Compound & Space group & System & Method & Remark & Result \\
\hline
unsupported 8-cation-layer HfO$_{2}$ ($\bar{1}$01) slab cleaved from the monoclinic P21/c phase & - & with 1 × (O replaced by NH) on each face per 35 Å² cell & r²SCAN+rVV10 & not checked against measurements & separation of cation layers 1 and 2 (layer 1 outermost, mean of the two faces) 1.801 Å; separation of cation layers 2 and 3 (layer 1 outermost, mean of the two faces) 1.969 Å; separation of cation layers 3 and 4 (layer 1 outermost, mean of the two faces) 1.982 Å; separation of cation layers 4 and 5 (layer 1 outermost, mean of the two faces) 1.950 Å \\
amorphous WO3 with 4.1 OH per nm² (a model of tungsten's native oxide) & - & reaction O-H* + Ru(tmm)(CO)3 → O-Ru(CO)3(tmm·H)* (Ru(tmm)(CO)3 = tricarbonyl(trimethylenemethane)ruthenium) at a full inhibitor layer of butylphosphonic acid (bound by BuPO3H2 + OH* → PC4H10O3* + H2O; 1.4 per nm²), less one molecule per cell,, 1.46 nm² cell, gas at 10 Pa & transition-state theory on rev-vdW-DF2//r²SCAN+rVV10 & not checked against measurements; from a constrained structure, not a true saddle; one patch of a glass that a learned potential made; with estimated vibrations & k$_{B}$ T² d ln k/dT for the reaction from the adsorbed state at 250 °C 0.65 eV; log10 of the forward rate constant from the adsorbed state (s⁻¹) at 250 °C 6.7; log10(k_−1/s⁻¹) for the reverse step at 250 °C 2.7; log10 of the forward rate per site in s⁻¹ at 250 °C, ignoring the reverse reaction -1.7 \\
(2×1) Si(100) with H on every dimer atom, one each & - & etch step H2O2(g) → H2O (near the surface, with no covalent bond to it) + O (on its neighbour Si and a further Si), with the surface's Si-Si parted (the first reaction of H2O2 near the Ge-Si back bond of (*Si)2(*SiH)GeH; Ge in place of the reacting Si atom), 1.18 nm² cell & HSE06-D3(BJ)//r²SCAN+rVV10 & not checked against measurements & E$_{ads}$ before reaction (negative = bound) -0.25 eV; ΔE from the separated reactants to the product -4.79 eV \\
gas-phase dissociative ionization e⁻ + MoCl4(NCMe) → MoCl4⁺ + MeCN + 2 e⁻ & - & NCMe: acetonitrile & PBE0-D3(BJ)//ωB97X-D3(BJ) & not checked against measurements & thermochemical threshold at 0 K 9.63 eV \\
a rearranged form of amorphous SiO2 with free OH, after adsorbing 2.8 HCl per nm² & - & 1.45 nm² cell & RPBE//r²SCAN+rVV10 & a rebuilt layer, which a real surface needn't reach; one patch of a glass that a learned potential made & ΔV$_{vac}$ relative to the unmodified surface, referenced to the bulk-like potential in the slab interior 0.44 eV \\
electron-induced loss of a singly charged fluorine cation from gas-phase InF(NH$_{2}$)$_{2}$ leaving neutral In(NH$_{2}$)$_{2}$ and 2 free electrons & - & - & ωB97M-V//ωB97X-D3(BJ) & not checked against measurements & thermochemical threshold at 0 K 22.35 eV \\
Al2Y & Fd-3m & - & TASK & not checked against measurements & combined area of the spin-up and spin-down Fermi surfaces 16.7 Å⁻²; Fermi velocity averaged over the Fermi surface 5.72 ×10⁵ m/s; g(E$_{F}$), electronic density of states per atom at the Fermi level 0.465 states/(eV atom) \\
gaseous SbH2(OEt)⁻ & - & doublet, anion of: ethoxodihydridoantimony & ωB97X-D3(BJ) & - & max. Hirshfeld spin on one terminal H atom at the central Sb 0.08; ethoxy group spin population (Hirshfeld) 0.17 \\
amorphous In-Zn-O with In:Zn = 5:1 & - & O atom (bonded to 2 In and 1 Zn; to 3 In and 1 Zn without the defect; 3.38 Å from the defect) at an O vacancy (charge 0; the missing O was bonded to 4 In; nearest metals In at 2.0 Å, In at 2.1 Å, In at 2.3 Å, In at 2.4 Å and In at 3.5 Å) & HSE06 on r²SCAN geometries & such values missed their lab check; a learned potential made the glass; it may ionize in a larger cell & nuclear quadrupole coupling constant C_Q of ¹⁷O 4.19 MHz \\
interstitial H in amorphous In-Ga-Zn oxide (In:Ga:Zn = 1:3:2) & - & mean over O sites bonded to 2 In + 1 Ga + 1 Zn & r2SCAN meta-GGA & a learned potential made the glass; not checked against measurements & energy relative to the mean O site, charge state +1 0.11 eV \\
hydroxylated MgO(111), with 13.1 bridging OH per nm² & - & reaction O-H* + InMe3 → O-InMe2* + CH4 (first ligand exchange), 0.91 nm² cell & transition-state theory on HSE06-D3(BJ)//r²SCAN+rVV10 & r2SCAN+rVV10 missed its lab check on barriers & log10 of the rate constant (s⁻¹) for reaction from the adsorbed state at 100 °C 2.4; log10 of the rate constant (s⁻¹) for reaction from the adsorbed state at 200 °C 4.6; log10 of the rate constant (s⁻¹) for reaction from the adsorbed state at 300 °C 6.0; log10 of the rate constant (s⁻¹) for reaction from the adsorbed state at 400 °C 7.0 \\
CHC on Rh(111) with 13.9 preadsorbed O atoms per nm² & - & 1.01 nm² cell & rev-vdW-DF2 & - & net QTAIM charge on the adsorbate -0.17 e; change in work function due to adsorption -0.65 eV; highest adsorbate normal-mode frequency (harmonic approximation) 3340 cm-1 \\
Zn at the Mo(110)/α-Al$_{2}$O$_{3}$(0001) coincidence interface with Al-terminated α-Al$_{2}$O$_{3}$ & - & most stable site, one solute atom per 0.77 nm², matched at 11:4 surface cells, rotated by 7.1°, Al2O3 strained by 2.4% and -3.9% & r2SCAN meta-GGA & an idealized interface, with no sites tried inside the Al2O3 & shortest Zn-O distance from the solute 1.95 Å; shortest Zn-Mo distance from the solute 2.44 Å; shortest Zn-Al distance from the solute 2.49 Å; Bader partial charge of the Zn impurity atom -0.08 e; Voronoi cell volume of the Zn solute 14.1 Å³ \\
gas-phase reaction Ru(C6H6)(C4H6) → Ru(C4H6) + C6H6 & - & C4H6: butadiene & a collision-limit estimate on r²SCAN-D4//PBE0-D3(BJ) & not checked against measurements & log10 of the upper limit to the high-pressure-limit rate constant (s⁻¹) at 200 °C -14.7; log10 of the upper limit to the high-pressure-limit rate constant (s⁻¹) at 300 °C -8.9; log10 of the upper limit to the high-pressure-limit rate constant (s⁻¹) at 400 °C -4.8 \\
amorphous HfO2 on amorphous Al2O3 & - & Al atom (bonded to 3 O at 1.78 to 1.83 Å and 1 Hf at 3.04 Å; 1.6 Å from the defect's centre; 0.2 Å into the amorphous HfO2 from the interface) at an O vacancy (charge 0; 1.7 Å into the amorphous HfO2 from the interface) in a stack & HSE06 ΔSCF & atoms' shifts narrowly missed their lab check; one small model of the interface; the frozen core made Al's shifts 12% off in test molecules & ΔBE (Al 2p, same atom, with defect minus without) -1.32 eV \\
gaseous RuO & - & - & r²SCAN-D4//PBE0-D3(BJ) & spin-orbit coupling is treated only roughly & energy of the broken-symmetry triplet relative to the quintet 56.5 kJ/mol; energy of the broken-symmetry singlet relative to the quintet 76.0 kJ/mol \\
amorphous In-Ga-Zn oxide (In:Ga:Zn = 4:1:1) & - & O atom (of a hydroxyl; neighbours In at 2.19 Å (which has 6 O), In at 2.20 Å (6 O); H at 0.983 Å; 0.98 Å from the defect) at interstitial H (charge +1; as a hydroxyl; nearest metals In at 2.4 Å, In at 2.8 Å, In at 2.8 Å, In at 2.9 Å and Ga at 3.0 Å) & LAK with a full core hole on r²SCAN geometries & such values missed their lab check; a learned potential made the glass & ΔE$_{onset}$ (O K-edge XAS, relative to the same atom without the defect) 2.01 eV; O K-edge XAS centroid shift vs. the same atom in the defect-free structure 0.92 eV \\
As + W system (two neutral atoms in free space) & - & lowest electronic state found, the interaction energy over the bare nuclei's repulsion & scalar-relativistic r²SCAN & not checked against measurements & screening function at an interatomic distance of 0.35 Å 0.0837; screening function at an interatomic distance of 0.4 Å 0.0650; screening function at an interatomic distance of 0.45 Å 0.0514; screening function at an interatomic distance of 0.5 Å 0.0411; screening function at an interatomic distance of 0.6 Å 0.0259; screening function at an interatomic distance of 0.7 Å 0.0166 \\
gaseous VBr & - & name: vanadium monobromide & ωB97M-V//ωB97X-D3(BJ) & not a one-electron transition, so may not be a spectrum's first strong band & positive-ion energy change on relaxing from the neutral's geometry -0.08 eV \\
Pca2₁ ZrO$_{2}$ with 9.38% Ca on cation sites, compensated by vacancies on 4.69% of O sites & - & stress-free, one quasi-random Zr29Ca3O61 cell, lowest unconstrained path found for polarization reversal in 32 formula units & r²SCAN+rVV10 & not checked against measurements; the polar phase is strongly distorted & polarization switching barrier 64.2 meV per formula unit \\
gaseous GeCpMe3 & - & name: (cyclopentadienyl)trimethylgermane & ωB97M-V//ωB97X-D3(BJ) & - & weight of C-centered 2p orbitals in the vertical-ionization hole orbital 99 %; √⟨r²⟩ of the orbital emptied upon vertical ionization 1.7 Å \\
amorphous InGaZnO4 of low density (4.75 g/cm³) & - & O atom (bonded to 2 In and 1 Zn; 2.90 Å from the defect) at an O vacancy holding one H (charge +1; as H on metal; the missing O was bonded to 2 In, 1 Ga and 1 Zn; nearest metals Zn at 2.1 Å, Ga at 2.2 Å, In at 2.6 Å, In at 2.7 Å and Ga at 3.3 Å) & r2SCAN meta-GGA & such values missed their lab check; a learned potential made the glass; the sign means little, as η is near 1 & nuclear quadrupole coupling constant C_Q of ¹⁷O 5.37 MHz; EFG asymmetry parameter η 0.98 \\
gaseous 1,3,5-C6H3F3 & - & name: 1,3,5-trifluorobenzene & ωB97M-V//ωB97X-D3(BJ) & not checked against measurements; the ion is at best metastable & vertical electron detachment energy of the anion 0.48 eV \\
unsupported 6-cation-layer Hf$_{0.5}$Zr$_{0.5}$O$_{2}$ (100) slab cleaved from the monoclinic P21/c phase & - & Hf and Zr in alternate planes, with 1 × (3 O replaced by 2 N) on each face per 27 Å² cell & r²SCAN+rVV10 & not checked against measurements & magnitude of the in-plane relative cation–anion displacement in the middle of the slab 0.020 Å; absolute out-of-plane polar displacement of the cations with respect to the anions at mid-film 0.000 Å \\